When Tl₂InTaS₅ [P2₁/m] is calculated with r2SCAN meta-GGA, the enthalpy of formation is -0.80 eV/atom.